DFT results

Within optPBE-vdW, S on the O site (S$_{\mathrm{O}}$) (3-fold site) in AgAlO$_{2}$ (silver aluminum oxide) (space group Pna2$_{1}$, No. 33) (1 of 16 replaced) is found to have a substitutional energy of 2.74 eV.